DFT results

InGa<sub>3</sub>PAs<sub>3</sub> (R3m), (11-20) facet, 8.1-Å-thick slab by HSEsol+SOC => E<sub>vac</sub> − E<sub>VBM</sub> 5.45 eV
Pd<sub>6</sub>CuAl<sub>2</sub> (Fmmm), (100) facet, 6.0-Å-thick slab by BLYP (remark: doubtful: it includes the strain energy of another functional's geometry) => specific surface energy 1.04 J m-2
Sc<sub>4</sub>GeAs<sub>2</sub>Se (P2/m) by HSE12s => electronic DOS in a window of about ±0.4 eV centered on the Fermi energy 0.146 states/eV per atom
NaBaHgBi (F-43m), (110) facet, 14.1-Å-thick slab by DFT-r2SCAN => specific surface energy 0.40 J m-2
ScTi2Ga4 (I4/mmm), (101) surface, 4.2 Å film by r2SCAN+SOC => calculated bandgap 0.00 eV
FeCoNiB<sub>3</sub> (Pm), Vac<sub>Co</sub><sup>0</sup> defect (site 1 of 2), 48-atom simulation cell, with respect to the elemental phases by DFT-r2SCAN (remark: doubtful) => defect formation energy 1.41 eV
LaY<sub>4</sub>P<sub>5</sub> (Immm), (001) facet, 10.0-Å-thick slab by DFT-PBEsol => WF 3.78 eV
CsCr<sub>5</sub>Se<sub>8</sub> (C2/m), Vac<sub>Cr</sub><sup>0</sup> defect (site 3 of 3), 28-atom supercell by DFT-PBEsol (remark: doubtful: it relaxed to a cell whose proportions differ from the given one's by over 8%) => total spin magnetic moment of the cell 24 μB, maximum local spin moment 2.876 μB
MgNi3 (P-4m2), neutral Ni vacancy (16-fold site), 24-atom cell by optB88-vdW => electronic DOS in a window of about ±0.4 eV centered on the Fermi energy 1.032 states/eV per atom
SrPtAgGa<sub>2</sub> (Cmme), Au<sub>Ag</sub> defect, sublattice concentration 1/6 by DFT-PBEsol => substitution energy E<sub>sub</sub> -0.67 eV
YScAsTe (R3m), (11-20) facet, 10.0-Å-thick slab by DFT-r2SCAN => WF 3.43 eV
NbNiAs (Pnma) by DFT-HSE06 => electronic DOS in a window of about ±0.4 eV centered on the Fermi energy 0.234 states/eV per atom
MnFe<sub>2</sub>CuTe<sub>4</sub> (P-42m) by PBEsol+DMFT (remark: not the ground state) => largest persistent d-electron local moment in the paramagnet 3.037 μB, maximum equal-time d-shell moment 3.334 μB
WMoRu<sub>5</sub>Co (Amm2), Pd<sub>Co</sub> defect, sublattice concentration 1/4 by PET-OMat-S (machine-learned potential) => substitution energy E<sub>sub</sub> -0.10 eV
Zr<sub>3</sub>Hf<sub>2</sub>TiPd<sub>6</sub> (Cmmm) by DFT-HSE06 => formation energy per atom -0.68 eV atom⁻¹
rhombohedral double perovskite Ba<sub>2</sub>BiTaO<sub>6</sub>, La<sub>Ba</sub> defect, sublattice concentration 1/8 by DFT-PBEsol => total spin magnetic moment of the cell 1 μB, maximum local spin moment 0.144 μB
silver tantalate (AgTaO<sub>3</sub>) (P4/mbm) by MACE-MPA-0+D3(BJ) (machine-learned potential) => formation energy per atom -2.16 eV atom⁻¹
Zr<sub>2</sub>TiSnTe<sub>8</sub> (P2/m), Se<sub>Te</sub> defect (next to 1 Sn, 1 Ti and 1 Zr), sublattice concentration 1/16 by rVV10 => electronic DOS in a window of about ±0.4 eV centered on the Fermi energy 0.483 states/eV per atom
La<sub>2</sub>Ir<sub>2</sub>Au (P2/m) by DFT-PBEsol => bulk modulus B<sub>0</sub> 101 GPa
Ca2MoN3 (P-1), C substituting for N (site 2 of 3), 1 in 18 by DFT-r2SCAN => substitution energy E<sub>sub</sub> 2.16 eV
2H-tungsten(IV) selenide (P6<sub>3</sub>/mmc), C<sub>Se</sub> defect, sublattice concentration 1/16 by GFN1-xTB (tight binding) => calculated energy of the lowest unoccupied state relative to the highest occupied state 0.109 eV
CaIn3Bi2 (C2/c), (001) surface, 13.4 Å film by DFT-HSE06 (remark: doubtful: it includes the strain energy of another functional's geometry) => specific surface energy 0.36 J m-2
SrSnS<sub>2</sub> (Pmn2<sub>1</sub>), (110) facet, 11.7-Å-thick slab by DFT-HSE06 => electron affinity 2.44 eV
Mn<sub>2</sub>CoAl (P4mm), (110) facet, 6.0-Å-thick slab by DFT-r2SCAN => calculated bandgap 0.00 eV
Hf<sub>4</sub>Nb<sub>2</sub>Al<sub>3</sub>C<sub>3</sub> (C2/c), Zn<sub>Al</sub> defect (site 2 of 2), sublattice concentration 1/6 by DFT-HSE06 => electronic DOS in a window of about ±0.4 eV centered on the Fermi energy 0.283 states/eV per atom
indium orthophosphate (InPO<sub>4</sub>) (I-4), (100) facet, 5.2-Å-thick slab by HSE12s => calculated minimum direct energy gap 5.188 eV
Ti3TaRu2 (P4/mmm), (110) surface, 6.5 Å film by DFT-HSE06 => WF 4.46 eV
MgIrP (Pnma), (100) facet, 6.4-Å-thick slab by DFT (LDA) (remark: doubtful: it includes the strain energy of another functional's geometry) => specific surface energy 1.56 J m-2
Ga-III (I4/mmm), (110) surface, 10.0 Å film by DFT (LDA) => calculated bandgap 0.00 eV; vs experiment: bulk Ga (Cmce): band gap 0 eV (a metal, no gap)
Mg<sub>5</sub>VO<sub>6</sub> (C2/m), S<sub>O</sub> defect (site 2 of 2), sublattice concentration 1/18 by DFT-HSE06 (remark: doubtful: two programs disagree under PBEsol) => substitution energy E<sub>sub</sub> 4.80 eV
Cd<sub>2</sub>Hg<sub>3</sub>Te<sub>5</sub> (Imm2), (100) facet, 4.6-Å-thick slab by DFT-PBEsol => specific surface energy 0.18 J m-2
Ta<sub>3</sub>Nb<sub>4</sub>CN<sub>6</sub> (P3m1), As<sub>N</sub> defect (site 1 of 6), doped with 16.7% arsenic by DFT-PBEsol => electronic DOS in a window of about ±0.4 eV centered on the Fermi energy 0.296 states/eV per atom